First-principles data

Task: estimate the SOGGA result for cubic CuIn₄ (Pm3̄m, #221).
Answer: lowest Γ-point phonon frequency excluding acoustic modes (imaginary reported as negative) -29.48 cm-1